cubic SZn, -2% isotropic strain within the (111) plane by PET-OMAD-S+D3(BJ) (machine-learned potential) => energy difference ΔE with respect to the unstrained lattice 7.601 meV atom⁻¹, mean in-plane stress σ_∥ (positive = tensile) -3.346 GPa
orthorhombic magnesium zinc oxide (MgZnO2) [Pmmn], +2% isotropic strain within the (010) plane by rigid-ion Morse (force field) => energy difference ΔE with respect to the unstrained lattice 7.092 meV atom⁻¹, mean in-plane stress σ_∥ (positive = tensile) 5.803 GPa
orthorhombic Ge3O8Sn [Cmmm], under uniaxial strain of -1.2% in the [010] direction by PET-OMat-S (machine-learned potential) => energy difference ΔE with respect to the unstrained lattice 1.746 meV atom⁻¹, stress along the uniaxial loading direction (positive for tension) -4.490 GPa
monoclinic scandium aluminum oxide (ScAlO3) [C2/m], under biaxial strain of +4.5% in the (001) plane, other dimensions fixed by rigid-ion Morse (force field) => energy difference ΔE with respect to the unstrained lattice 53.88 meV atom⁻¹, mean in-plane stress σ_∥ (positive = tensile) 15.74 GPa
monoclinic magnesium titanium oxide (MgTiO3) [C2/m], under biaxial strain of +4.5% in the (001) plane, other dimensions fixed by PBEsol => energy difference ΔE with respect to the unstrained lattice 42.04 meV atom⁻¹, mean in-plane stress σ_∥ (positive = tensile) 12.14 GPa
tetragonal hafnium titanium oxide (HfTiO4) [I-4m2], +1% isotropic strain within the (001) plane by PBE+U => energy difference ΔE with respect to the unstrained lattice 2.160 meV atom⁻¹, mean in-plane stress σ_∥ (positive = tensile) 2.699 GPa
orthorhombic titanium niobium vanadium nitride (TiNbVN3) [Imm2], +4.5% isotropic strain within the (100) plane by MACE-MPA-0 (machine-learned potential) => energy difference ΔE with respect to the unstrained lattice 45.62 meV atom⁻¹, mean in-plane stress σ_∥ (positive = tensile) 15.86 GPa
monoclinic Mo2S7SeW2 [Cm], +2% isotropic strain within the (100) plane by PBE+D3(BJ) => energy difference ΔE with respect to the unstrained lattice 11.48 meV atom⁻¹, mean in-plane stress σ_∥ (positive = tensile) 5.263 GPa
GaAlN2 [P4/mmm], -3% uniaxial strain along [001], other dimensions held by PBE => energy difference ΔE with respect to the unstrained lattice 10.58 meV atom⁻¹, stress along the uniaxial loading direction (positive for tension) -12.92 GPa
orthorhombic titanium tungsten oxide (TiWO5) [Amm2], -0.75% isotropic strain within the (100) plane by MACE-MPA-0 (machine-learned potential) => energy difference ΔE with respect to the unstrained lattice 2.078 meV atom⁻¹, mean in-plane stress σ_∥ (positive = tensile) -3.324 GPa
montroydite (HgO) [Pnma], +0.75% shear, axes [001] and [100] by MACE-MPA-0+D3(BJ) (machine-learned potential) => energy difference ΔE with respect to the unstrained lattice 0.025 meV atom⁻¹, shear stress 0.061 GPa
BaSrTiPbO6 [Pmm2], +2.4% biaxial strain in the (001) plane, other dimensions held by PBE => energy difference ΔE with respect to the unstrained lattice 13.88 meV atom⁻¹, mean in-plane stress σ_∥ (positive = tensile) 5.873 GPa